Crystal	Symmetry	Case	Theory	Remark	Result
amorphous Si$_3$N$_4$ surface with 4.3 NH$_2$ nm⁻² and 4.3 NH nm⁻²	-	reaction N-[C3H7Cl2Si]* + MoO2Cl2 → N-MoOCl2(O[C3H7Cl2Si])* at a full inhibitor layer of trichloro(propyl)silane (bound by Si(nPr)Cl3 + H* → SiC3H7Cl2* + HCl; 2.6 per nm²), 1.16 nm² surface unit cell	rev-vdW-DF2//r2SCAN+rVV10	not checked against measurements; its edge-sharing tetrahedra may be unusually reactive; one patch of a glass that a learned potential made; the slab has a lower form; the top may be a constrained point on the way into the layer	apparent barrier (transition state vs. separated reactants) 1.80 eV; transition-state energy relative to the adsorbed state 2.25 eV
gaseous GaMe2Br⁻	-	doublet, anion of: bromodimethylgallium	ωB97X-D3(BJ)	-	zero point energy (ZPE) 1.937 eV
CH$_3$CO* → CH$_3$C* + O* over Rh(111) with a CH$_3$C precoverage of 6.0 per nm²	-	1.01 nm² surface supercell	r2SCAN+rVV10//rev-vdW-DF2	the same calculation in rev-vdW-DF2 missed its lab check on clean surfaces' barriers; the slab's lower magnetic state isn't used	activation energy from the adsorbed reactant 1.76 eV; reverse reaction barrier with respect to separately adsorbed products 1.79 eV; transition-state energy relative to that on the clean surface, both referenced to the gas phase 0.66 eV
α-GeTe	-	Se at the Te position (Se$_{Te}$)	r2SCAN+rVV10	-	selenium Bader net charge at a total defect charge of 0 -0.66 e
the hcp Os(0001) / fcc Cu(111) junction	-	listed from the bottom up, matched at 13:16 surface cells, strained by up to 1.2%, each crystal's close-packed rows turned from the last one's by 14°	r2SCAN + Landauer transport	this method missed its lab check; an idealized interface	specific resistance 1.41 fΩ m²; electron reflection coefficient R (mean), bottom Os side incidence 68.2 %; mean electron reflection probability for incidence from the upper Cu 59.4 %; area-normalised Landauer conductance, G/A 0.4530 ×10¹⁵ S/m²
single Re atom on a freestanding h-BN sheet, one layer thick, with one N atom removed	-	-	HSE06+rVV10 on r2SCAN+rVV10 geometries	not checked against measurements; leaving the opening costs more	E$_b$(top→bottom) through the sheet, referenced to the landing site 3.86 eV; permeation barrier through the sheet from the lower side, relative to the adsorption site where the atom lands 3.87 eV
dissociative ionization of gaseous MoCl(CO)3 into Mo(CO)3 + Cl⁺ + 2 e⁻ by electron impact	-	-	r2SCAN-D4//ωB97X-D3(BJ)	not checked against measurements	thermodynamic threshold (T = 0 K) 16.69 eV
bond-cleaving attack of water, assisted by F⁻, on the Si–N bond of the Si3N4 cluster model Si(NHSiH$_3$)$_2$(OH)-NHSiH$_3$ in the aqueous phase	-	3 additional explicit water molecules, 1 M etchant, associative mechanism	r2SCAN-D4/SMD//B3LYP-D4	this method missed its lab check; ωB97M-V's Si-N barriers are far below those from measured etch rates	maximum Gibbs energy rise from the reactants or any minimum to a later transition state at 25 °C 86.2 kJ mol⁻¹; log₁₀(k$_{TST}$/s⁻¹) per bond (25 °C, [etchant] = 1 M) -2.3
an adlayer of NH2 on Ni/Si-terminated NiSi(010) (axes b < a < c)	-	1.16 nm² cell	rev-vdW-DF2	-	electron work function at a surface coverage of 0.9 nm⁻² 4.49 eV; adsorbate Bader charge, averaged over the adlayer, at 0.9 adsorbates/nm² -0.75 e; electron work function at a surface coverage of 3.5 nm⁻² 3.61 eV; adsorbate Bader charge, averaged over the adlayer, at 3.5 adsorbates/nm² -0.77 e; electron work function at a surface coverage of 5.2 nm⁻² 3.27 eV; adsorbate Bader charge, averaged over the adlayer, at 5.2 adsorbates/nm² -0.77 e
Si-terminated NiSi$_2$(111) slab with one Sn atom substituted for Si in its uppermost atomic plane	-	-	rev-vdW-DF2	-	signed vertical distance of Sn above the clean slab's top atoms 0.64 Å; deviation of the tin atom from the regular lattice position 0.64 Å; shortest Sn–Ni distance 2.65 Å; shortest Sn–Si distance 3.01 Å; net charge on tin (Bader partitioning) 0.46 e; max. host atom displacement 0.05 Å
gas-phase dissociation MoMeCl4⁺ (rearranged) → MoMeCl3⁺ + Cl	-	-	ωB97M-V//ωB97X-D3(BJ)	not checked against measurements	0 K dissociation energy 2.57 eV
periclase (MgO)	-	K interstitial (K$_{i}$)	HSE06 + a hydrogenic model with r2SCAN's band mass	a lower state may be missing; the host's gap may be too narrow; this method missed its lab check	charge-state transition level (0/+1) referenced to the VBM 6.49 eV; charge-state transition level (0/+1) under the CBM 0.05 eV
clean (110) facet of Mo	-	bis(acetylacetonato)dioxomolybdenum adsorbed, 1.54 nm² surface unit cell	r2SCAN+rVV10	the adsorbed molecule has a nearly broken bond	molecular ΔE$_{ads}$ (negative for binding) -6.31 eV
the gas-phase dissociation GaMe(NEt2) → Ga(NEt2) + CH3	-	-	PBE0-D3(BJ)//ωB97X-D3(BJ)	not checked against measurements	BDE at 0 K 1.12 eV
Al3Sc	Pm-3m	interstitial I, most stable site, I takes a site of Al and pushes that atom out, I next to 10 Al and 4 Sc, host Al displaced off the lattice sites	r²SCAN	rough, from a coarse k-mesh	relaxation volume 43.5 Å³
HF-mediated Si–Sn bond scission in the SiGeSn model cluster Si(OH)$_3$-SnH$_3$ in water	-	3 additional explicit water molecules, 1 M etchant, associative mechanism	LC-ωPBE-D3(BJ)/SMD//B3LYP-D4	this method missed its lab check	relative Gibbs energy of the pre-reactive complex (25 °C, separated reactants as zero) 20.1 kJ mol⁻¹; Gibbs free energy of the first transition state (Si-F bond formation and H transfer) relative to the separated reactants at 25 °C 55.6 kJ mol⁻¹; relative Gibbs energy of intermediate 1 (adduct, 25 °C, separated reactants = 0) 40.8 kJ mol⁻¹; ΔG‡(TS2) with respect to the separated reactants for Si–Sn bond scission at 25 °C 55.9 kJ mol⁻¹; Gibbs free energy change at 25 °C from the separated reactants to the second intermediate, with the bond broken and a new group bonded to the central atom 28.9 kJ mol⁻¹; free energy of the third activated complex (H transfer) relative to the sum of the individual reactant free energies at 25 °C 25.2 kJ mol⁻¹
aqueous reaction SiF$_3$-OH + H$_3$O⁺ (acid hydrolysis of the Si-O bond)	-	3 additional explicit water molecules, 1 M etchant, associative mechanism	DLPNO-CCSD(T)/CBS//B3LYP-D4 plus ωB97M-V/SMD solvation	this method missed its lab check; the change with temperature is unreliable; probably too high, as the hydronium must stay beside the bond	log₁₀(k$_{TST}$/s⁻¹) per bond (80 °C, [etchant] = 1 M) -1.2; log₁₀(k$_{TST}$/s⁻¹) per bond (160 °C, [etchant] = 1 M) -0.7
BN	F-43m	Na on B's site, charge +1, 3 unpaired electrons, no free-carrier scattering, 1e20 defects/cm³	HSE06 (partly with r2SCAN force constants) + T-matrix and Boltzmann transport	the same calculation in r2SCAN missed its lab check on dopants that give free carriers; the defect's scattering is probably a little low; leaves out scattering by the defect's spin or reorientation; from a small supercell, whose images affect the defect strongly	average defect scattering rate of 3 THz phonons from the force-constant difference alone 2.2 ns⁻¹; average defect scattering rate of 4 THz phonons from the force-constant difference alone 12 ns⁻¹; average defect scattering rate of 6 THz phonons from the force-constant difference alone 720 ns⁻¹; average defect scattering rate of 8 THz phonons from the force-constant difference alone 140 ns⁻¹; average defect scattering rate of 12 THz phonons from the force-constant difference alone 81 ns⁻¹; average defect scattering rate of 16 THz phonons from the force-constant difference alone 130 ns⁻¹
amorphous multicomponent oxide with In, Ga and Zn cations in a mole ratio of 1:1:2	-	O atom (bonded to 1 Ga and 2 Zn; to 1 In, 1 Ga and 2 Zn without the defect; 3.17 Å from the defect) at interstitial H (charge +1; as a hydroxyl; nearest metals Zn at 2.3 Å, In at 2.6 Å, In at 2.8 Å, Ga at 2.8 Å and Zn at 3.3 Å)	r²SCAN	such values missed their lab check; a learned potential made the glass	¹⁷O quadrupolar coupling constant C_Q 2.47 MHz; η$_Q$ 0.48
pair of neutral Cl and Ir atoms in vacuum	-	lowest electronic state found, unrestricted calculation	scalar-relativistic r2SCAN	-	⟨S**2⟩ at r = 0.7 Å 0.00; ⟨S**2⟩ at r = 0.8 Å 0.00; ⟨S**2⟩ at r = 0.9 Å 2.01; ⟨S**2⟩ at r = 1 Å 2.01; ⟨S**2⟩ at r = 1.1 Å 2.01; ⟨S**2⟩ at r = 1.2 Å 2.01
the aqueous oxidation of the Si-Si bond of SiH-Si under the dimer of a nine-atom cage cut from Si(100) and capped with H (a cluster model of silicon) by HO2⁻	-	3 further explicit waters, etchant at 1 mol/L, multistep oxidation	ωB97M-V/C-PCM//B3LYP-D4	this method missed its lab check	relative Gibbs energy of the pre-reactive complex (25 °C, separated reactants as zero) 25.5 kJ mol⁻¹; ΔG of the pre-cleavage intermediate measured from the separated reactants at 25 °C 1.3 kJ mol⁻¹; relative free energy ΔG of transition state 2 (Si–O formation with rupture of Si–Si and O–O) at 25 °C with the separated reactants taken as zero 40.6 kJ mol⁻¹; ΔG(separated reactants → product complex) at 25 °C -486.5 kJ mol⁻¹
zinc blende GaP	-	Co at the Ga position (Co$_{Ga}$)	HSE	a charge may not be stable; this method missed its lab check	lower end of the stable charge-state range -2 e
an interstitial N2 molecule in amorphous In-Ga oxide (In:Ga = 1:2)	-	at a site beside a void where it rests at charge 0 as an N2 molecule, with N bonded to In at 2.62 Å, and N bonded to no metal, Fermi level at the conduction band minimum, against N2 gas	DD-PBE0	a learned potential made the glass; not checked against measurements; without dispersion; one site in one model	energy required to form the defect in charge state 0 2.07 eV
amorphous SiO$_2$ with 4.1 OH/nm²	-	reaction O-[C5H13O2Si]* + RuCp2 → O-Ru(C5H5)* + [C5H13O2Si]C5H5 (RuCp2 = bis(cyclopentadienyl)ruthenium) at a full inhibitor layer of trimethoxy(propyl)silane (bound by Si(nPr)(OMe)3 + H* → SiC5H13O2* + CH4O; 2.8 per nm²), less one molecule per cell,, 10 Pa gas pressure, 1.45 nm² cell	transition-state theory on optB88-vdW//r2SCAN+rVV10	not checked against measurements; a higher saddle may lie on the way; from a constrained structure, not a true saddle; one patch of a glass that a learned potential made; the slab has a lower form; with estimated vibrations	log10[k(250 °C)/s⁻¹] for the adsorbed precursor state reacting -24.3
indium gallium oxide (amorphous, 3 In per 1 Ga)	-	hydroxyl's O at interstitial H (charge +1)	HSE06 ΔSCF on r2SCAN geometries	a learned potential made the glass; some sites aren't minima in HSE06; some sites include a lasting rearrangement of the glass	1σ width of the O 1s core-level shift (CLS) distribution for 16 sites 0.30 eV
a shorted capacitor of wurtzite Al0.67Sc0.33N (0001) between Mo(110) electrodes	-	6 cation planes thick, ordered alloy with zigzag chains of the rarer cation, bcc Mo strained to fit the film, abrupt single-domain model	PBEsol on r2SCAN+rVV10 geometries	not checked against measurements; the film is so thin that its interfaces distort its middle	out-of-plane electric field in the film (negative when opposite to the polarization) 3.8 MV/cm
Al substituting for Co at the coincidence interface of Si-terminated CoSi2(111) with Ti(0001)	-	one solute atom per 0.86 nm², matched at 7:12 surface cells, rotated by 10.9°, Ti strained by -2.2% and -2.2%	r²SCAN	not checked against measurements; an idealized interface, with no sites tried inside the Ti; the partner has distorted; the fracture surfaces are metastable; the host has moments that may be an artifact; the interface was relaxed in a higher electronic state; the conductor would break within itself first	free-surface segregation energy from a substitutional site in bulk CoSi2 (negative if bound) (solute on the Ti fracture surface) -2.08 eV
hydroxylated monoclinic HfO2(-111), with 2.3 terminal OH and 2.3 bridging OH per nm²	-	F atom (in F5Mo; bonded to Mo, and to Hf of the surface; one of 3 alike) of the adsorbed product of the step O-H* + MoF6 → O-MoF5* + HF, coverage 0.76 per nm²	PBEsol ΔSCF on r2SCAN+rVV10 geometries	not checked against measurements; the product may have lower forms	F 1s XPS chemical shift referenced to the F atom bonded to Mo in the free MoF$_6$ molecule -3.18 eV
hexagonal layered AlN with the atomic layers fixed flat	-	pinned to the wurtzite polymorph's (0001) surface mesh, biaxial in-plane strain of -1%	GGA-PBEsol	not checked against measurements	a lattice parameter 3.082 Å; unit-cell parameter c 4.448 Å
zinc blende AlAs	F-43m	Ga at the Al position (Ga$_{Al}$), defect conc. 1E20/cm³, charge 0	r2SCAN + T-matrix and Boltzmann transport	this method missed its lab check	average defect scattering rate of 0.5 THz phonons from the force-constant difference alone 0.00012 ns⁻¹; average defect scattering rate of 1 THz phonons from the force-constant difference alone 0.0026 ns⁻¹; average defect scattering rate of 1.5 THz phonons from the force-constant difference alone 0.018 ns⁻¹; average defect scattering rate of 2 THz phonons from the force-constant difference alone 0.081 ns⁻¹; average defect scattering rate of 3 THz phonons from the force-constant difference alone 1.4 ns⁻¹; average defect scattering rate of 4 THz phonons from the force-constant difference alone 0.93 ns⁻¹
pair of neutral Fe and Lu atoms in vacuum	-	collision: head-on, energy: CM frame, electronic state: lowest found	scalar-relativistic MP2	not checked against measurements; less sure, as one determinant describes the pair poorly; far from CCSD(T), as second order isn't enough	r$_{min}$(E = 3 eV) 1.517 Å; r$_{min}$(E = 10 eV) 1.374 Å
hydroxylated monoclinic ZrO2(-111), with 4.5 bridging OH per nm²	-	full inhibitor layer of acetylacetone (enol) (bound by Hacac + OH* → C5H7O2* + H2O), 1.33 nm² cell, 3.0 molecules per nm²	ωB97M-V//r2SCAN+rVV10	r2SCAN+rVV10 missed its lab check on layers' densities and losses	average ΔE of reaction per molecule -1.02 eV; reaction energy of re-inserting the least stable molecule into the layer -0.77 eV